compound, case, theory, result
the second intermediate in the aqueous cleavage of the Si-O bond of Si(OSiH3)3-OH (a cluster model of SiO2) by HF with HCl, "3 further explicit waters, etchant at 1 mol/L, its parts already together, associative path; at this point: adduct", ωB97M-V/SMD//B3LYP-D4, Si-O Wiberg bond order (bond to the leaving group) 0.67; intrinsic atomic orbital charge on the central Si 1.92 e; intrinsic atomic orbital charge on the leaving O -0.84 e; Si-F Wiberg bond order (new bond) 0.51
third intermediate in the aqueous cleavage of the Si-O bond of SiF3-OSi(OH)3 (a cluster model of SiO2) by water (helped by H3PO4), "3 further explicit waters, etchant at 1 mol/L, associative path; at this point: adduct", ωB97M-V/SMD//B3LYP-D4, Si-O Wiberg bond order (bond to the leaving group) 0.36; intrinsic atomic orbital charge on the central Si 1.97 e; intrinsic atomic orbital charge on the leaving O -0.84 e